Calculated properties

Bi [Im-3m] was studied in r²SCAN, where its density equals 11.17 g/cm³, its energy above competing phases equals 228 meV/atom, its cohesive energy equals 2.05 eV/atom and its states at Fermi level equals 0.63 per eV per atom. Experiment gives Bi (R-3m) a cohesive energy of 2.15 eV per atom (atomisation energy). Experiment gives Bi (phase not stated) a density of 9.8 g/cm³ (solid phase).

Mn4Si2Tm [P42/mnm] was studied in r²SCAN, where its density equals 6.77 g/cm³, its energy above competing phases equals -19 meV/atom and its states at Fermi level equals 0.48 per eV per atom.

Within r²SCAN+U, Al3Cr3Li4O16Sb2 [Cm] is found to have a density of 4.66 g/cm³ and an energy above competing phases of -1 meV/atom.

Within r²SCAN, F6KLiTi [Pnma] is found to have a density of 2.79 g/cm³, an energy above competing phases of 2 meV/atom and a cohesive energy of 4.89 eV/atom.

Co2InPr [Pmma] was studied in r²SCAN, where its density equals 7.88 g/cm³, its energy above competing phases equals 89 meV/atom and its states at Fermi level equals 0.51 per eV per atom.

Within r²SCAN+U, Ba2O4V [P21/c] is found to have a density of 5.33 g/cm³ and an energy above competing phases of -8 meV/atom.

elpasolite Cl6Cs2KSc [Fm-3m] was studied in r²SCAN, where its density equals 2.87 g/cm³, its energy above competing phases equals -9 meV/atom and its cohesive energy equals 3.82 eV/atom.

MnPdSb6 [C2/m] was studied in r²SCAN, where its density equals 6.89 g/cm³, its energy above competing phases equals 22 meV/atom, its cohesive energy equals 2.99 eV/atom and its states at Fermi level equals 0.43 per eV per atom.

CN2Na2 [C2/m] was studied in r²SCAN, where its density equals 2.24 g/cm³, its energy above competing phases equals -161 meV/atom and its cohesive energy equals 4.45 eV/atom.

Co5GaMn4 [R-3m] was studied in r²SCAN, where its density equals 8.30 g/cm³, its energy above competing phases equals 45 meV/atom, its cohesive energy equals 4.10 eV/atom and its states at Fermi level equals 0.70 per eV per atom.

BaBi2Mg2 [P-3m1] was studied in r²SCAN, where its density equals 5.85 g/cm³, its energy above competing phases equals -100 meV/atom and its cohesive energy equals 2.80 eV/atom. As measured, BaBi2Mg2 (P-3m1) has a density of 5.95 g/cm³ (Al2CaSi2 type, X-ray density).

Gd2Ni2O5 [P4/mmm] was studied in r²SCAN+U, where its density equals 8.18 g/cm³ and its energy above competing phases equals 276 meV/atom.

Ca3Ge [Pm-3m] was studied in r²SCAN, where its density equals 2.82 g/cm³, its energy above competing phases equals 172 meV/atom, its cohesive energy equals 2.90 eV/atom and its states at Fermi level equals 0.08 per eV per atom.

Within r²SCAN, ordered Ga0.5Al0.5N [Pmc21] is found to have a density of 4.76 g/cm³, an energy above competing phases of 3 meV/atom and a cohesive energy of 5.14 eV/atom.

Within r²SCAN, As2O6Sr [P-31m] is found to have a density of 4.93 g/cm³, an energy above competing phases of -93 meV/atom and a cohesive energy of 4.66 eV/atom.

Within r²SCAN, N4O3Si3Y2 [P-421m] is found to have a density of 4.30 g/cm³, an energy above competing phases of 26 meV/atom and a cohesive energy of 6.50 eV/atom.